Calculated properties

formula & symmetry & case & method & result \\
\hline
Ta$_2$Nb$_2$WC$_5$ & R$\bar{3}$m & +2% equibiaxial strain in (0001), other strain components zero & PBEsol & average nearest-neighbor distance 2.231 Å; distance from niobium to the closest atom in its first coordination shell 2.243 Å; distance from niobium to the furthest atom in its first coordination sphere 2.270 Å \\
La$_2$FeAlO$_6$ & P4/mmm & - & SevenNet-0 (machine-learned potential) & G$_H$ 92.02 GPa; E$_{Hill}$ 235.3 GPa; Poisson's ratio ν$_H$ in the Hill approximation 0.279; isotropic aggregate V$_P$ 6.802 km s⁻¹; speed of sound (shear waves, polycrystal) 3.767 km s⁻¹; Debye temperature from elastic constants 550.5 K \\